First-principles data

DFT (r2SCAN) gives Y-site Sn in cubic Y2O3 [#206] (q = +1, Y site (6 × O, 2.28 Å)) (remark: such values missed their lab check, which had only other elements) an Y 3d ΔBE (initial state, defective minus perfect crystal, 6-atom average at 3.5 Å from the defect center) of 0.37 eV and an Y 3d ΔBE (initial state, defective minus perfect crystal, 3-atom average at 4.0 Å from the defect center) of 0.28 eV.